compound; symmetry; functional; result
Cs2OsBr6; Fm-3m; r²SCAN+rVV10; magnetisation μ0M 0.079 T
Fr2NaGdBr6; Fm-3m; r²SCAN+rVV10; magnetisation μ0M 0.23 T
FeCo4Ni4; I4/mmm; r2SCAN; "magnetisation μ0M 1.54 T; spin polarization at the Fermi level -73 %"
La6Co2N; C2/m; r²SCAN+rVV10; "magnetisation μ0M 0.016 T; spin polarization at the Fermi level 3 %"
LiCeF4; I4_1/a; r²SCAN+U; magnetisation μ0M 0.14 T
Ca2Rh3Bi4; Fmmm; r2SCAN; "magnetisation μ0M 0.038 T; spin polarization at the Fermi level 36 %"
CaRhF6; R-3; r2SCAN; magnetisation μ0M 0.10 T
Li3Mn2HfSe6; C2/m; r2SCAN; "magnetisation μ0M 0.44 T; spin polarization at the Fermi level 100 %"